- Y3PtCu3 [Imm2]: DFT-r2SCAN spectral extent of optical hyperbolicity 0.00 eV, interband ε_2 averaged over 800–2500 nm 42
- SrYAuS3 [Cmcm]: r2SCAN shifted to the HSE06 gap theoretical offset of the absorption onset above the band gap 0.11 eV, absorption threshold for vertical transitions at α = 10 μm⁻¹ 3.53 eV, coefficient of direct absorption for 589 nm light 0.00 per μm, η_max of an ideal 0.5 μm thick solar cell (direct transitions only) 8.9 %
- NdS2 (neodymium disulfide) [P21/c]: r2SCAN shifted to the HSE06 gap (remark: 4f levels left out) theoretical offset of the absorption onset above the band gap 1.48 eV, absorption threshold for vertical transitions at α = 10 μm⁻¹ 2.91 eV, coefficient of direct absorption for 589 nm light 0.084 per μm, η_max of an ideal 0.5 μm thick solar cell (direct transitions only) 4.8 %
- Rb5SI2Br [Cmcm]: r2SCAN+rVV10 I quadrupolar coupling magnitude 49.9 MHz, highest ν_NQR(I) 14.2 MHz, EFG tensor eigenvalue V_zz for Br -2.36 ×10²¹ V/m², electric field gradient asymmetry η at the bromine nucleus 0.10, Br quadrupolar coupling magnitude 17.6 MHz, highest ν_NQR(Br) 8.84 MHz